First-principles data

compound; symmetry; system; functional; remark; electron effective mass m* [m_e]
Ba2Cu2Cd2Te5; P1; -; r²SCAN; -; 0.38
Sn3Bi6Te11Se; Cm; -; r2SCAN+rVV10; -; 0.15
InAl3As2P2; P3m1; -1.5% axial strain in the [11-20] direction; HSE06; -; 0.35
C4H4AlI3N2; P-1; cell parameters taken from C4H4GaI3N2; LDA; doubtful; 4.66